With DFT (PBEsol), we obtain for ZrMn₂B₂ in I4/mmm a min. optical phonon freq. at Γ (imag. as negative) of 201.0 cm⁻¹.

With r2SCAN+D3(BJ)+SOC, we obtain for Rh₂PdZn₃(110) surface in P4/mmm (8.4 Å film) (remark: doubtful) an average DOS within approximately ±0.2 eV of the Fermi level of 0.504 states/eV per atom.

With HSE06 hybrid DFT, we obtain for the (10-11) surface of Ir2PdSn4 in R-3m (7.2 Å film) (remark: doubtful: it includes the strain energy of another functional's geometry) a surface formation energy of 0.94 J/m2.

Experimentally, Lu2Te3 (Fddd) has a density of 7.8 g/cm³. Calculations on Lu₂Te₃ in R3̄ with HSE06 hybrid DFT yield a lattice constant a of 7.458 Å, a c of 21.36 Å, a crystal density of 7.094 g/cm3, a mean NN distance of 3.010 Å and a minimum interatomic distance of 3.006 Å.

With HSE06 hybrid DFT, we obtain for a neutral Sc-on-Ru antisite in ScRu2Ga2 in P4/mbm (30-atom cell) an average DOS within approximately ±0.4 eV of the Fermi level of 0.346 states/eV per atom.

With HSE06 hybrid DFT, we obtain for a Ru_Ge center in MgGeO₃ ilmenite (25% Ru) a lattice constant a of 4.993 Å, a c of 13.76 Å, an average distance from the dopant site to its 6 nearest neighbors of 1.980 Å and a ΔV_atom/V_atom of 2.439 %.

With MACE-MPA-0 (machine-learned potential), we obtain for ordered TiIn₀.₅Al₀.₅ in P4/mmm a bulk modulus of 110 GPa.

With HSE06 hybrid DFT, we obtain for BaPdO₃(010) surface in C2/m (11.3 Å film) a mean NN distance of 2.122 Å, a height difference between the highest and lowest nuclei in the film of 10.77 Å and a minimum interatomic distance of 1.956 Å.

Calculations on RuCo₂Ni₃Al₆ in Pmm2 with PBEsol+SOC yield a net magnetic moment μ of 0.06 μB/atom.

Calculations on Zn₄Sn₄AsP₅Sb₂ in P1 with HSE06 hybrid DFT yield a theoretical E_gap of 0.97 eV.

Calculations on RbSrCl₃(001) surface in Pnma (15.2 Å film) with DFT-LDA yield a CBM depth below vacuum of 2.49 eV.

Calculations on a Pt_Ni center (next to 4 Ni and 8 Zn) in FeNi₄Zn₃ in P4/mmm (25% Pt) with DFT (PBEsol) yield an average DOS within approximately ±0.4 eV of the Fermi level of 0.555 states/eV per atom, a spin polarisation in the vicinity of the Fermi level of -37.80 %, a total magnetization of the cell of 3.559 μ_B and a largest local magnetic moment (spin contribution) of 2.770 μ_B.

With SOGGA, we obtain for Mo₂PtC in P3̄m1 an average DOS within approximately ±0.4 eV of the Fermi level of 0.707 states/eV per atom.

Calculations on a neutral Pt vacancy (12-fold site) in Pt5SnP in P4/mmm (28-atom cell, from the pure elements) with PET-MAD-S 1.6 (machine-learned potential) yield a formation enthalpy of 0.54 eV.

With MS0, we obtain for NaICl₂(112̄0) surface in P6₃/mmc (10.9 Å film) (remark: doubtful: it includes the strain energy of another functional's geometry) a surface formation energy of 0.11 J/m2.

Calculations on a slab cut parallel to the (101̄0) plane of MgLaPd₂Ge₂ (about 8 Å thick (on the ordered crystal's own axes), with Ni for the outermost Pd) with DFT (PBEsol) yield a workfunction of 3.74 eV.

Calculations on a (101) film of MgSc4Ag (about 13 Å thick, with Y for the outermost Sc) with PBEsol+SOC yield a workfunction of 3.06 eV.

Calculations on a V_Mg⁰ center in Ca₅MgGa₂ in Fmmm (32-atom cell) with DFT (PBEsol) yield an average DOS within approximately ±0.4 eV of the Fermi level of 0.883 states/eV per atom.

With PET-OMAD-S (machine-learned potential), we obtain for Ta₃WC₂N₂ in Pmm2 a volume per atom of 10.7 Å^3/atom.

With HSE06 hybrid DFT, we obtain for Ca₅ZnO₆(010) surface in C2/m (10.0 Å film) a CBM depth below vacuum of 1.10 eV.

With N12, we obtain for a slab cut parallel to the (110) plane of KNa₂Sb (about 8 Å thick, with In for the outermost Na) a workfunction of 2.81 eV.

Calculations on LuAu₄ in I4/m with BEEF-vdW yield an average DOS within approximately ±0.2 eV of the Fermi level of 0.277 states/eV per atom.

Calculations on Ge substituting for C in Sc2C in P-3m1 (25% Ge) with SG4 yield an average DOS within approximately ±0.4 eV of the Fermi level of 0.938 states/eV per atom.

With MACE-MPA-0 (machine-learned potential), we obtain for a Cd_Fe center in epsilon-FeSi (1 in 32) a substitution energy of 3.30 eV.